First-principles data

We ran HSE on MgZnPbMnO6 (space group R3) (remark: doubtful: it includes the strain energy of another functional's geometry) and found that its energy of mixing from Mg2PbMnO6 and Zn2PbMnO6 in the R3 structure is 7.181 meV/atom.